First-principles data

- CaLaNiO4 (space group I4mm): r²SCAN+U enthalpy of formation -2.7 eV/atom
- Ba2PdIn7 (space group P-4m2): r²SCAN enthalpy of formation -0.5 eV/atom
- CsHgBe2F8 (space group C2/m, No. 12): r²SCAN enthalpy of formation -2.7 eV/atom
- NaTl3VCl6 (space group R-3m): r²SCAN+U+rVV10 enthalpy of formation -1.4 eV/atom
- Mg2ZnGa (space group P4/mmm, No. 123): r²SCAN enthalpy of formation -0.1 eV/atom
- Mg2ZrIr3 (space group Cmmm, No. 65): r²SCAN enthalpy of formation -0.7 eV/atom
- NbNiGa (space group P63/mmc, No. 194): r²SCAN enthalpy of formation -0.4 eV/atom
- Y3BBi (space group Pm-3m, No. 221): r²SCAN+rVV10 enthalpy of formation -0.6 eV/atom
- Zr2MoNi (space group P4/mmm, No. 123): r²SCAN enthalpy of formation -0.2 eV/atom
- CaTeO4 (calcium tellurate) (space group I41/a, No. 88): r²SCAN enthalpy of formation -1.9 eV/atom
- Sr4Pt2Ag (space group Cm, No. 8): r²SCAN enthalpy of formation -0.6 eV/atom
- La2Cu2Ge (space group C2/m): r²SCAN enthalpy of formation -0.5 eV/atom